Simulation summary

Task: estimate the rev-vdW-DF2 result for solid Ti2(dmae)4(C2H4O2)2 (C2H4O2 has SMILES [O-]CC[O-]) (P-1 phase, molecular solid, 1 formula unit in each primitive cell).
Answer: mean Ti-O bond length 1.939 Å, mean Ti-N bond length 2.438 Å, mean bridged Ti-Ti distance 3.318 Å, shortest intermolecular O-H contact 2.48 Å, shortest intermolecular C-H contact 2.81 Å and shortest intermolecular H-H contact 2.26 Å